Computed values

[ωB97M-V//ωB97X-D3(BJ)] gas-phase ion-pair formation e⁻ + HNsBu2 → CH3CH2CHNHCH(CH3)CH2CH3⁺ + CH3⁻ + e⁻, parent molecule: di-sec-butylamine (remark: not checked against measurements): thermodynamic threshold energy at 0 K = 8.29 eV
[B2GP-PLYP-D3(BJ)//ωB97X-D3(BJ)] the gas-phase dissociative ionization e⁻ + AsH2(OMe) → AsH(OMe)⁺ + H + 2 e⁻ (remark: not checked against measurements): thermodynamic threshold energy at 0 K = 10.75 eV